Calculations on the aqueous cleavage of the Sn-O bond of Sn(OH)3-OSi(OH)3 (a cluster model of a silicate of Sn) by acid hydrolysis with H3O⁺ (3 further explicit waters, etchant at 1 mol/L, hydrolysis) with PBE0-D3(BJ)/SMD//B3LYP-D4 (remark: this method missed its lab check; the change with temperature is unreliable; the metal has fewer neighbors than in many solids, so may react far more easily than its film; the metal may hold too few waters; ωB97M-V's barriers on metals are below measured ones; forms with a further bridge, which can be much lower, were left out) yield a log10 of the Eyring rate per bond in s⁻¹ (80 °C, 1 mol/L of etchant) of 6.9 and a log10 of the Eyring rate per bond in s⁻¹ (160 °C, 1 mol/L of etchant) of 7.9.